DFT results

compound	space group	case	functional	result
Ac5InTe4	I4/m	(100) surface	r2SCAN+rVV10	surface energy γ 0.75 J/m²
ScW2C3	P63/mmc	(10-12) surface	PBEsol	WF 4.73 eV
ZnAlNOF6	P3	-	r2SCAN+D3	calculated E_g^dir 3.24 eV
Sr18NiTi8O36	Fmmm	-	r2SCAN	compression modulus 138 GPa